Task: estimate the DFT-HSE06 result for monoclinic RbMgAsO4 in #11.
Answer: heat of formation -1.99 eV per atom

Q: What does r2SCAN+U give for Na3AgCu4O8 in Pmm2?
A: The heat of formation is -0.95 eV per atom.